DFT results

| compound | symmetry | system | measured | functional | remark | surface energy per unit area [J m⁻²] |
|---|---|---|---|---|---|---|
| InGaNAs | P3m1 | (11$\bar{2}$0) surface, film thickness 7.5 Å | - | PET-MAD-S 1.6 (machine-learned potential) | - | 0.56 |
| PtInGa | F$\bar{4}$3m | (110) surface, film thickness 10.9 Å | - | DFT (PBEsol) | - | 1.01 |
| wurtzite GaP | - | (10$\bar{1}$0) surface, film thickness 10.1 Å | GaP (zinc-blende, F-43m): surface energy = 1.9 J/m² ((110) face) | revPBE | doubtful: it includes the strain energy of another functional's geometry | 0.59 |
| YSc2InN4 | I-4m2 | (100) surface, 4.6 Å film | - | DFT (PBE) | doubtful: it includes the strain energy of another functional's geometry | 0.81 |
| Ti$_2$SO | Imm2 | (010) surface, film thickness 9.2 Å | - | SevenNet-0 (machine-learned potential) | - | 1.18 |
| Cs2S3 | Cmc21 | (100) surface, 11.4 Å film | - | DFT-LDA | doubtful: it includes the strain energy of another functional's geometry | 0.31 |
| anti-NiAs-type RhB | - | (10$\bar{1}$0) surface, film thickness 11.6 Å | - | DFT (PBEsol) | - | 2.70 |
| zincblende ZnS | F$\bar{4}$3m | (110) surface, film thickness 11.6 Å | - | DFT (PBE) | - | 0.42 |